1. LiFeAl2O6 (C2/m), (010) surface, 8.4 Å film: r2SCAN (remark: not the ground state) electron affinity χ 5.44 eV
2. As1 C1 Nb1 Zr1 (P3̄m1, #164), (112̄0)-oriented surface, 5.0 Å slab: r2SCAN vacuum work function 3.93 eV
3. C1 Hf3 Si1 (Cmcm, #63), point defect Oᵢ⁰, 30-site supercell: vdW-DF3-opt2 density of states within about 0.4 eV of the Fermi energy 0.498 states/eV per atom
4. Co2 Mn1 Sn1 (P4/mmm, #123), point defect Co_Mn⁰, 32-atom cell, μ_i = μ_i(pure element): r2SCAN formation energy 0.36 eV
5. MgHgS2 (Pmc21), (010) surface, 14.0 Å film: HSEsol calculated direct band gap 2.349 eV
6. PdAl (P213): HSE06 density of states within about 0.4 eV of the Fermi energy 0.231 states/eV per atom
7. cubic SrTiO₃ (Pm3̄m, #221), point defect Liᵢ⁰, 40-atom cell, μ_i = μ_i(pure element): SCAN+rVV10 (remark: doubtful: it includes the strain energy of another functional's geometry) formation energy 0.87 eV
8. Cl2 F2 Tc1 (Cmmm, #65), point defect V_Tc⁰, 30-site supercell: r2SCAN+rVV10 density of states within about 0.4 eV of the Fermi energy 0.663 states/eV per atom
9. F5 Ni1 Rb2 (P4/mmm, #123), point defect Cs_Rb, 1 in every 8 substituted: HSE06 (remark: doubtful: it includes the strain energy of another functional's geometry) substitutional energy 0.06 eV
10. Au2 Pt1 Y1 (I4̄m2, #119), point defect Ptᵢ⁰, 36-atom cell, μ_i = μ_i(pure element): PET-OMat-S (machine-learned potential) formation energy 1.88 eV
11. Cd1 In4 Mg1 O8 (R3m, #160), point defect Mg_In⁰ (6-fold site), 28-site supercell: r2SCAN total magnetic moment per cell 1 μB, highest spin magnetic moment among all atomic sites 0.241 μB
12. Ni2 Sn1 Y2 (Immm, #71): LDA density of states within about 0.2 eV of the Fermi energy 0.752 states/eV per atom
13. Co3 Mo1 Si5 (P3m1, #156), (112̄0)-oriented surface, 3.8 Å slab: PBEsol surface energy γ 2.23 J/m2
14. wurtz-stannite Cu₂CdSiS₄, point defect Ta_Cu, 1 in every 8 substituted: PBEsol (remark: doubtful: the moment doesn't fit the electron count, so bands are partly filled on this k-mesh) calculated largest gap near E_F 0.799 eV, calculated E_LUMO − E_HOMO 0.000 eV [observed: undoped Cu2CdSiS4 (wurtz-stannite, Pmn21): band gap = 2.45 eV (300 K, indirect)]
15. Nb1 Se2 (P6₃/mmc, #194), point defect Pd_Nb (site 2 of 2), 1 in every 16 substituted: r2SCAN+SOC (remark: doubtful: the cells may differ in a second way, such as a distortion that only some of them made, so their differences needn't come from the stated change) density of states within about 0.4 eV of the Fermi energy 0.481 states/eV per atom
16. Cu2 S3 Sn1 (Cmc2₁, #36), (100)-oriented surface, 11.4 Å slab: MS1 electron affinity χ 4.44 eV